Simulation summary

rock-salt hafnium(III) nitride
functional: linear response in r²SCAN
electron-phonon interaction constant λ: 0.96

Zr2H3S2 (R3m), spin-orbit: if heavy
functional: linear response in r²SCAN
electron-phonon interaction constant λ: 1.36

TiNb4MoSn2 (P-4m2)
functional: linear response in PBEsol
electron-phonon interaction constant λ: 1.52

Y4CN (Imma)
functional: linear response in r²SCAN
electron-phonon interaction constant λ: 0.30

Sr4CdSi7 (P-6m2), spin-orbit: if heavy
functional: linear response in r²SCAN
electron-phonon interaction constant λ: 0.94

SrCa3Al3Si5 (P3m1)
functional: linear response in r²SCAN
electron-phonon interaction constant λ: 0.93

CaBe2Zn9 (I41/amd)
functional: linear response in r²SCAN
electron-phonon interaction constant λ: 0.24

Sc2ReTc3 (P63/mmc)
functional: linear response in r²SCAN
electron-phonon interaction constant λ: 1.17

Ti2MoZn (P4/mmm), spin-orbit: if heavy
functional: linear response in r²SCAN
electron-phonon interaction constant λ: 0.61

ordered Ta0.25Nb0.75C (Pm-3m)
functional: linear response in r²SCAN
electron-phonon interaction constant λ: 0.99

Ti2Mo2C3 (R-3m)
functional: linear response in r²SCAN
electron-phonon interaction constant λ: 0.64

In3S4 (Fd-3m), spin-orbit: if heavy
functional: linear response in r²SCAN
electron-phonon interaction constant λ: 1.47